With r2SCAN meta-GGA, we obtain for orthorhombic Ti4Co3Ni (Amm2, No. 38) (remark: doubtful: the cell and its end members may not have kept one structure) an E_mix (ref. TiCo and TiNi, both Cmcm) of 17.58 meV per atom. Calculations on Ti2CoNi (Amm2) with HSE06 hybrid DFT (remark: doubtful: it includes the strain energy of another functional's geometry) yield an E_mix (ref. TiCo and TiNi, both Cmcm) of 26.35 meV per atom.